When orthorhombic magnesium iridium germanide MgIr₂Ge₂ (Pmmn, #59) is calculated with PET-MAD-S 1.6 (machine-learned potential), the incompressibility is 134 GPa.
When orthorhombic IrCu₂Al₄ intermetallic (Cmmm, #65) is calculated with PET-OMAD-S (machine-learned potential), the incompressibility is 134 GPa.
When tetragonal Sc₃PtMn₂ intermetallic (P4/mmm, #123) is calculated with GGA-PBEsol, the incompressibility is 93 GPa.
When rhombohedral magnesium hafnium nitride MgHf₂N (R3m, #160) is calculated with MACE-MPA-0 (machine-learned potential), the incompressibility is 106 GPa.
We ran PET-OMat-S (machine-learned potential) on MoV2C (Cmcm) and found that its incompressibility is 274 GPa.
We ran SevenNet-l3i5+D3(BJ) (machine-learned potential) on orthorhombic Al1 As1 O4 (C222₁, #20) and found that its incompressibility is 16 GPa. Experiment gives Al1 As1 O4 (trigonal, P3121) a bulk modulus of 36 GPa.
When SnSe2 (R-3m) is calculated with HSE06+D3, the incompressibility is 25 GPa.
We ran GFN1-xTB (tight binding) on orthorhombic Pb4 S1 Se2 Te1 (Imma, #74) (ordered, space group Imma, 62% unlike pairs) and found that its incompressibility is 100 GPa.
We ran r²SCAN on trigonal copper scandium selenide CuScSe₂ (P3m1, #156) and found that its incompressibility is 76 GPa.
We ran MACE-MPA-0 (machine-learned potential) on TiFe4In (F-43m) and found that its incompressibility is 145 GPa.
We ran rVV10 on AgCuTeO4 (I-4) and found that its incompressibility is 46 GPa.
When monoclinic palladium tantalum germanide PdTa₂Ge₂ (C2/m, #12) is calculated with MACE-MPA-0 (machine-learned potential), the incompressibility is 185 GPa.
We ran r²SCAN on BaCaBiBr (R-3m) and found that its incompressibility is 28 GPa.
When tetragonal Hf₂VPt intermetallic (P4/mmm, #123) is calculated with PET-OMAD-S (machine-learned potential), the incompressibility is 154 GPa.
We ran PET-MAD-S 1.6 (machine-learned potential) on trigonal magnesium beryllium mercury telluride MgBeHg₂Te₄ (P3m1, #156) and found that its incompressibility is 41 GPa.
We ran PET-OMat-S (machine-learned potential) on monoclinic Pt₃AgNi₄ intermetallic (P2/m, #10) and found that its incompressibility is 194 GPa.